First-principles data

Q: What does r2SCAN+rVV10 give for anatase TiO2 with 1 Mg for Ti and 2 Ta for Ti in 16 formula units (lowest arrangement found, stress-free, space group P-4m2) (remark: not checked against measurements)?
A: The Mg effective coordination number is 5.7, the maximum displacement of magnesium atoms from their ideal sites is 0.00 Å, the average bond length at the Ta sites is 1.969 Å, the shortest nearest-neighbour bond length at Ta sites is 1.923 Å, the Ta effective coordination number is 5.9 and the maximum displacement of tantalum atoms from their ideal sites is 0.04 Å.

Task: estimate the r2SCAN meta-GGA result for lanthanum substituting for silicon in β-trisilicon tetranitride (-1 charge state, La relaxes to an interstitial-like position next to the vacated site).
Answer: distance of the lanthanum atom from its nominal lattice position 2.18 Å

Q: What does optB88-vdW//r2SCAN+rVV10 give for the reaction [C5H6O2]H* + Hf(NEtMe)4 → [C5H6O2]Hf(NEtMe)3* + HNEtMe (Hf(NEtMe)4 = tetrakis(ethylmethylamido)hafnium) at a full inhibitor layer of acetylacetone (enol) (bound by Hacac → C5H7O2* + ½ H2; 2.5 per nm²), less one molecule per cell, on bare Ru(0001) slab (slab cell with a surface area of 1.57 nm²) (remark: not checked against measurements)?
A: The E$_{TS}$ − E(separated reactants) is -1.23 eV, the energy barrier with respect to the adsorbed state is 0.23 eV, the adsorbed-product state energy with respect to the isolated reactants is -2.13 eV and the reaction energy between isolated reactants and isolated products is -1.75 eV.

Q: What does transition-state theory on optB88-vdW//r2SCAN+rVV10 (no better than guessing on published processes) give for the initial uptake of bis(2,4-dimethylpentadienyl)ruthenium after the inhibitor aniline (100 Pa; a layer with a one-molecule gap in each cell wherever it stays) on clean Ru(0001) surface versus an a-SiO$_{2}$ surface with 4.1 OH groups per nm² (10 Pa precursor partial pressure) (remark: r2SCAN+rVV10 missed its lab check on sticking probabilities; first steps on ideal surfaces, not a film's selectivity; one patch of a glass that a learned potential made; the slab has a lower form; this approach missed its lab check on selectivity; uptake on Ru(0001) may be too high; uptake on SiO2 is rough)?
A: The log10 of the uptake rate ratio of Ru(0001) to SiO$_{2}$ at 250 °C is 4.6 and the log10 of the uptake rate ratio of Ru(0001) to SiO$_{2}$ at 350 °C is 4.3.

Task: estimate the RPBE on rescaled r2SCAN geometries result for a substrate-free layer, 2.96 nm thick, parallel to the (100) plane of titanium(III) nitride (No. 225) (14 monolayers, 300 K, transport along [001]) (remark: not checked against measurements).
Answer: Sharvin conductance per unit width with E$_{F}$ shifted by -0.2 eV 38.9 G₀/nm, Sharvin conductance per unit width with E$_{F}$ shifted by -0.1 eV 39.9 G₀/nm, Sharvin conductance per unit width with E$_{F}$ shifted by +0.1 eV 42.5 G₀/nm and Sharvin conductance per unit width with E$_{F}$ shifted by +0.2 eV 43.9 G₀/nm

Task: estimate the HSE06 hybrid DFT result for an indium vacancy defect paired with tungsten substituting for indium in indium gallium zinc oxide (No. 10) (cations ordered, energetically most favourable configuration at each charge) (remark: the supercell may bias an open shell's anisotropy; not checked against measurements).
Answer: E$_{f}$(strained) − E$_{f}$(unstrained) for q = -1 at E$_{F}$ = E$_{VBM}$, hydrostatic ΔV/V$_{0}$ = -1.5% -43 meV, change in defect formation energy at -2% biaxial strain in the (001) plane for charge state -1, with the Fermi level at the VBM -248 meV, formation energy change ΔE$_{form}$ at the VBM for defect charge -1 (uniaxial stress ∥ [100], -1% strain) -28 meV and formation energy change ΔE$_{form}$ at the VBM for defect charge -1 (uniaxial stress ∥ [100], +1% strain) 19 meV

Task: estimate the G₀W₀@r2SCAN + r2SCAN+rVV10 relaxation energies result for cobalt in an interstitial position in tungstenite (tungsten(IV) sulfide) (No. 194) (remark: a lower state may be missing; less sure for a partly filled d or f shell; not converged with the cell's size; not checked against measurements).
Answer: (0/−1) CTL above the VBM 0.89 eV

Q: What does DFT (PBEsol) give for antipolar orthorhombic (Pbca) Hf0.5Zr0.5O2 with Ti on 6.25% of the cation sites (clamped to the polar phase's (001) plane at 0% biaxial strain, in its own lowest orientation, one quasi-random Hf15Zr15Ti2O64 cell) (remark: not checked against measurements)?
A: The calculated energy gap (counting any defect levels) is 3.03 eV.